DFT results

Within r²SCAN, a free-standing 1.46 nm thick (110) film of OsSi (Pm-3m) (7 atomic layers) (remark: not checked against measurements) is found to have an excess energy with respect to bulk at 0 K of 0.204 eV/atom and a surface excess energy based on nominal area at 0 K of 1.87 J/m^2. A freestanding NW (wire axis ∥ [001], D = 0.45 nm) of Pt$_2$Si (I4/mmm) (Pt$_4$Si$_2$ per period, 6 atoms in total) was studied in PBEsol on rescaled r2SCAN geometries (remark: not checked against measurements; partly reconstructed from the ideal cut), where its excess energy with respect to bulk at 0 K equals 1.579 eV/atom and its surface excess energy based on nominal area at 0 K equals 1.83 J/m^2. Within RPBE on rescaled r2SCAN geometries, a free-standing 1.25 nm thick (110) film of PtAl2 (Fm-3m) (6 atomic layers) (remark: not checked against measurements) is found to have an excess energy with respect to bulk at 0 K of 0.211 eV/atom and a surface excess energy based on nominal area at 0 K of 1.20 J/m^2. A substrate-free layer, 0.21 nm thick, parallel to the (01$\bar{1}$2) plane of Al$_3$Pt$_2$ (P$\bar{3}$m1) (3-layer slab) was studied in RPBE on rescaled r2SCAN geometries (remark: not checked against measurements), where its excess energy with respect to bulk at 0 K equals 1.169 eV/atom and its surface excess energy based on nominal area at 0 K equals 1.21 J/m^2. Within r²SCAN, a freestanding NW (wire axis ∥ [0001], D = 0.79 nm) of NTa$_2$ (P$\bar{3}$m1) (Ta$_{12}$N$_6$ per period, 18 atoms in total) (remark: not checked against measurements; magnetic here, unlike the bulk, perhaps spuriously) is found to have an excess energy with respect to bulk at 0 K of 1.301 eV/atom and a surface excess energy based on nominal area at 0 K of 3.08 J/m^2. Within PBEsol on rescaled r2SCAN geometries, a substrate-free layer, 2.25 nm thick, parallel to the (100) plane of HfN (Fm$\bar{3}$m) (10-layer slab) (remark: not checked against measurements) is found to have an excess energy with respect to bulk at 0 K of 0.108 eV/atom and a surface excess energy based on nominal area at 0 K of 1.72 J/m^2. Within RPBE on rescaled r2SCAN geometries, a freestanding NW (wire axis ∥ [001], D = 0.63 nm) of Al$_3$Hf (I4/mmm) (tI8 D0₂₂ lattice, 16 atoms per period along the axis, as Al$_{12}$Hf$_4$) (remark: not checked against measurements; partly reconstructed from the ideal cut) is found to have an excess energy with respect to bulk at 0 K of 1.114 eV/atom and a surface excess energy based on nominal area at 0 K of 1.60 J/m^2. A freestanding NW (wire axis ∥ [001], D = 0.59 nm) of Si$_2$Zr (Cmcm) (Zr$_2$Si$_4$ per period, 6 atoms in total) was studied in r²SCAN (remark: not checked against measurements; magnetic here, unlike the bulk, perhaps spuriously), where its excess energy with respect to bulk at 0 K equals 1.144 eV/atom and its surface excess energy based on nominal area at 0 K equals 1.62 J/m^2. A free-standing 0.22 nm thick (0001) film of Re (P63/mmc) (1 atomic layer) was studied in r²SCAN (remark: not checked against measurements; the relaxation wasn't fully converged; magnetic here, unlike the bulk, perhaps spuriously), where its excess energy with respect to bulk at 0 K equals 2.983 eV/atom and its surface excess energy based on nominal area at 0 K equals 3.63 J/m^2. A substrate-free layer, 0.8 nm thick, parallel to the (010) plane of Ru$_2$Si (Pnma) (4-layer slab) was studied in PBEsol on rescaled r2SCAN geometries (remark: not checked against measurements), where its excess energy with respect to bulk at 0 K equals 0.516 eV/atom and its surface excess energy based on nominal area at 0 K equals 2.57 J/m^2.